Computed values

CoPt3Se6 in R-3 was studied in GGA-PBEsol, where its Debye temperature from elastic constants equals 200.7 K.
Co substituting for Cu in CuInSiTe4 in I-4 (1 in 5) was studied in HISS (remark: doubtful: the step to a band edge, which was taken from another method's bands, may not hold here), where its computed width of the largest electronic gap close to EF equals 1.727 eV.
Arsenic on the germanium site (AsGe) in PdGeSe4 in P-1 (site fraction 1/6) was studied in HISS, where its density of electronic states g(E) within roughly 0.4 eV on either side of the Fermi level equals 0.175 states/eV per atom.
Cs2ZnSnTe3Se in Cm was studied in r²SCAN, where its shear sound speed (polycrystalline) equals 1.411 km s⁻¹ and its Debye temperature from elastic constants equals 139.3 K.
a GaCd2AgS4(100) slab in I-42m (8.6 Å thick) was studied in r²SCAN, where its IP equals 6.44 eV.
Within GGA-PBEsol, a LuNaPo2(11-20) slab in R-3m (6.6 Å thick) is found to have a surface energy γ of 0.60 J m⁻².
Within r²SCAN+SOC, an Ir3Y2LaMg3(010) slab in Amm2 (18.8 Å thick) (remark: doubtful: it includes the strain energy of another functional's geometry) is found to have a surface energy γ of 1.32 J m⁻².
Within PET-MAD-S 1.6 (machine-learned potential), InPd2Th2 in P4/mbm is found to have a bulk modulus B of 106 GPa.
Within vdW-DF-cx, a W8Nb2Ta(001) slab in C2/m (20.6 Å thick) is found to have a computed band gap Eg of 0.00 eV.
Neutral iron on the rhodium site (FeRh) in RhFeBaP2 in I-4m2 (vs. pure elements, 25 atoms/cell) was studied in GGA-PBEsol, where its formation energy equals 0.04 eV.
Within HSEsol, an Al3InAsSb3(010) slab in Cm (10.8 Å thick) is found to have a computed band gap Eg of 1.11 eV.
A (001) slab of Nb2HfGe (~8 Å thick, indexed on the ordered crystal's axes, outermost Nb replaced by V) was studied in HSE12s, where its density of electronic states g(E) within roughly 0.2 eV on either side of the Fermi level equals 0.696 states/eV per atom.
Tungsten on the vanadium site (W_V) in AlV3Nb2 in R-3m (site fraction 1/12) was studied in HSE, where its substitution energy equals 0.03 eV.
a Zn5Au(010) slab in P2_1/m (12.0 Å thick) was studied in MACE-MPA-0 (machine-learned potential) (remark: doubtful), where its surface energy γ equals 0.74 J m⁻².
Within r²SCAN, Cu substituting for Sn in L12 Pt3Sn in Pm-3m (1 in 8) is found to have a lattice constant a of 4.005 Å, a mean dopant–neighbour distance over the 12 closest atoms of 2.789 Å and a relative variation of the volume per atom of -1.484 %.
Mn15VB16 in P1 was studied in r²SCAN, where its density of electronic states g(E) within roughly 0.4 eV on either side of the Fermi level equals 0.379 states/eV per atom, its spin polarization near EF equals 10.42 % and its largest single-site spin moment (m_max) equals 2.373 μ_B.
LiAlS2 (lithium aluminum disulfide) in I-42d was studied in WC, where its atomic volume equals 19.9 Å³ per atom.
A (100) slab of Al2Cu4Ag (around 8 Å in thickness, indices relative to the ordered structure's axes) was studied in GGA-PBEsol, where its lattice constant a equals 3.010 Å, its b-axis lattice constant equals 19.93 Å, its ⟨dNN⟩ equals 2.492 Å and its vertical distance between the top and bottom atoms equals 6.102 Å.
Mn4TaHf3 in P4/mmm was studied in GGA-PBEsol, where its E_f equals -0.17 eV per atom.
Within SevenNet-0 (machine-learned potential), Zn3NiZr4 in P4/mmm is found to have a shear modulus (VRH average) of 14.32 GPa, a VRH-averaged elastic modulus E of 41.20 GPa, an elastic stiffness coefficient c11 of 120.8 GPa, an elastic stiffness coefficient c12 of 113.2 GPa, an elastic stiffness coefficient c13 of 108.9 GPa and an elastic stiffness coefficient c33 of 112.1 GPa.
a Zn2CdMg2Se5(100) slab in Imm2 (6.2 Å thick) was studied in HISS, where its IP equals 6.70 eV.
WNbSe4 in Pmma was studied in HSE06+D3(BJ), where its computed band gap Eg equals 0.00 eV.
WPtSrO6 in P312 was studied in GGA-PBEsol, where its atomic volume equals 14.0 Å³ per atom.
Ni5AlSe2 in I4/mmm was studied in HISS, where its density of electronic states g(E) within roughly 0.2 eV on either side of the Fermi level equals 0.302 states/eV per atom.
Within r²SCAN+rVV10, oxygen on the fluorine site (OF) in Y2SrF8 in P4/mmm (site fraction 1/24) is found to have a substitution energy of 3.95 eV.
Within GGA-PBEsol, an AlNiIrY2(100) slab in Imm2 (4.1 Å thick) (remark: doubtful) is found to have a density of electronic states g(E) within roughly 0.2 eV on either side of the Fermi level of 0.730 states/eV per atom.
a Sc2YLaO6(010) slab in Pmn2_1 (11.5 Å thick) was studied in HSE, where its IP equals 6.46 eV.
a CaBa5(110) slab in Amm2 (9.1 Å thick) was studied in HSE (remark: doubtful: it includes the strain energy of another functional's geometry), where its surface energy γ equals 0.32 J m⁻².
a Pt3CoFe2(001) slab in P2/m (13.0 Å thick) was studied in HISS (remark: doubtful: it includes the strain energy of another functional's geometry), where its surface energy γ equals 1.56 J m⁻².
Within r²SCAN, a VAgK2Se4(100) slab in Fddd (5.9 Å thick) is found to have a ⟨dNN⟩ of 2.596 Å, a geometric slab thickness excluding atomic radii of 8.061 Å and a minimum atomic pair distance r_min of 2.238 Å.
Neutral carbon at an interstitial site (C_i) in In7Pd2Sc in I4/mmm (vs. pure elements, 30 atoms/cell) was studied in r²SCAN, where its formation energy equals 1.78 eV.
Within r²SCAN+D3(BJ), Nb10Si6C in P-31m is found to have a density of electronic states g(E) within roughly 0.4 eV on either side of the Fermi level of 0.441 states/eV per atom.